When monoclinic Cd₅MgHg₂Te₈ (Pm) is calculated with hybrid DFT (HSE06) (remark: doubtful: it includes the strain energy of another functional's geometry), the formation energy referenced to the R3m phases of HgCd₃Te₄ and HgMg₃Te₄ is 0.640 meV atom⁻¹. When the point defect V_{S}⁰ (site 5 of 10) in monoclinic Mo₄TaS₁₀ (Cm) (30-atom cell, chemical potentials of the pure elements) is calculated with rev-vdW-DF2 (remark: doubtful: it includes the strain energy of another functional's geometry), the defect formation enthalpy ΔHf is 3.35 eV. When a neutral Ge-on-Ga antisite in PtGaGe (F-43m) (24-atom cell, from the pure elements) is calculated with SCAN+rVV10 (remark: doubtful: it includes the strain energy of another functional's geometry), the defect formation enthalpy ΔHf is 0.28 eV. When the point defect Zr_{V} in cubic hafnium vanadate (Pa3̄) (1-in-8 replacement) is calculated with DFT (r2SCAN), the total magnetic moment per cell is 1 μB and the max. atomic spin moment ms is 0.127 μB. When the orthorhombic Ag₃Pd (100) surface (Pmmn) (9.3 Å thin film) is calculated with DFT (r2SCAN), the average nearest-neighbour interatomic distance is 2.820 Å, the film thickness measured between the outermost atomic centers is 7.048 Å and the shortest interatomic distance is 2.799 Å. We ran r2SCAN+SOC on monoclinic Nb₂TaSc₃C₆ (C2/m) and found that its density of electronic states g(E) within roughly 0.4 eV on either side of the Fermi level is 0.146 states/eV per atom. We ran DFT (PBEsol) on monoclinic Al₆PtNiCo₄ (C2/m) and found that its magnetic moment per atom is 0.17 μB per atom. We ran DFT (r2SCAN) on the point defect Pb_{Si} in tetragonal Hf₃Si₂ (P4/mbm) (1-in-12 replacement) and found that its ΔE_sub is 2.65 eV.